First-principles data

We ran r2SCAN ΔSCF on r2SCAN+rVV10 geometries on a Si atom (bonded to H and 3 N) of intact adsorbed SiH(NMe2)3 on bare Si(100), with buckled dimers (p(2×2)) (coverage 0.85 per nm²) (remark: not checked against measurements; at best metastable, as a reacted form is lower) and found that its core-level Si 2p3/2 binding-energy shift (relative to Si bonded to H and 3 N in gaseous SiH(NMe2)3) is 1.89 eV, its initial-state part of the Si 2p3/2 shift (relative to Si bonded to H and 3 N in gaseous SiH(NMe2)3) is 3.71 eV and its final-state (screening) part of the Si 2p3/2 shift (relative to Si bonded to H and 3 N in gaseous SiH(NMe2)3) is -1.82 eV. When oxygen vacancy near the a-HfO<sub>2</sub>/a-InGaZnO<sub>4</sub> interface (6.7 Å into the amorphous InGaZnO4 from interface 2, total charge 0, reaction: the O vacancy + H2 → 2 H on its cations) is calculated with HSE06 + transition-state theory with a kT/h prefactor (remark: one path at one site in one model; may include a change elsewhere in the stack; the reactants have a lower arrangement; not checked against measurements), the log10 of the zero-point-corrected forward rate per second (at 125 °C) is 4.1 and the log10 of the zero-point-corrected forward rate per second (at 400 °C) is 7.9. We ran DD-r2SCAN on a Re<sub>Si</sub> center in beta-silicon nitride (in its lowest form at each charge) (remark: the supercell may bias an open shell's anisotropy; not checked against measurements) and found that its slope of the formation energy with tensile biaxial strain in the (001) plane (charge +1, Fermi level at the valence band top) is -144 meV/%, its slope of the formation energy with tensile strain under uniaxial stress along [100] (charge +1, Fermi level at the valence band top, minimum over orientations) is -106 meV/% and its slope of the formation energy with tensile strain under uniaxial stress along [100] (charge +1, Fermi level at the valence band top, maximum over orientations) is 16 meV/%. We ran r2SCAN+rVV10 on the reaction Ta-O + H2O → Ta-OH + H-O of one molecule with one Ta-O bond in vitreous Ta<sub>2</sub>O<sub>5</sub> (at one 1.92 Å bond picked for a low product, with the attacked Ta bonded to 6 O, and the leaving O to 2 Ta at an angle of 143° to the bond, at the transition state) (remark: a learned potential made the glass; the attacked bond doesn't fully break) and found that its imaginary wavenumber with the rest of the glass held still is 855 cm-1, its distance from the attacked Ta to the leaving O is 2.10 Å, its distance from the attacked Ta to the molecule's O is 2.10 Å, its distance from the molecule's O to the transferred H is 1.26 Å and its distance from the leaving O to the transferred H is 1.18 Å.